First-principles data

Formula; Symmetry; Functional; Maximum local magnetic moment [Bohr magnetons]; Spontaneous magnetization [T]; Ferromagnetic stabilization energy relative to the lowest competing magnetic order [meV per magnetic atom]
monoclinic BaCr2O4; P2_1/m; r²SCAN+rVV10; 2.39; 0.00; -31.4